Calculated properties

formula & space group & case & method & remark & result \\
\hline
rhombohedral ordered Ni₃Si₀.₅Ge₀.₅ & R3̄m & - & r2SCAN meta-GGA & - & near-Fermi-level density of states (DOS, window half-width ≈ 0.4 eV) 0.627 states/eV per atom \\
orthorhombic Ag₂CdSiTe₄ & Ama2 & - & DFT (PBEsol) & doubtful: it relaxed to a cell whose proportions differ from the given one's by over 8% & volume per atom 30.7 Å³ per atom \\
monoclinic MnPdNi & C2/m & - & r2SCAN meta-GGA & - & net magnetization 1.65 μB per atom \\
tetragonal Pt₂Pd₈MgInGe₂ & I4/mmm & +3.6% biaxial strain in the (001) plane & r²SCAN+rVV10 & - & near-Fermi-level density of states (DOS, window half-width ≈ 0.4 eV) 0.515 states/eV per atom \\
orthorhombic NbPd₂ & Immm & - & PET-OMat-S (machine-learned potential) & - & volume per atom 16.0 Å³ per atom \\
monoclinic C₈H₇SbSe₂ & P2₁ & - & r²SCAN+D3(BJ) & - & theoretical density 2.551 g/cm3; average nearest-neighbor distance ⟨d_NN⟩ 1.268 Å; length of lattice vector a 4.524 Å; b-axis length 8.743 Å; lattice constant c 12.73 Å; interaxial angle β in the conventional cell 98.17 degrees \\
monoclinic C₈H₃₂B₆CrO₂ & P2₁/c & - & r²SCAN+rVV10 & not the ground state; doubtful: the run may have ended in a false, metastable or unconverged electronic or spin state & max. atomic spin moment m_s 1.622 μB \\
hexagonal ordered Li₃As₀.₅Sb₀.₅ & P6̄m2 & - & r2SCAN meta-GGA & - & lowest zone-centre optic mode frequency (negative when imaginary) 70.08 1/cm \\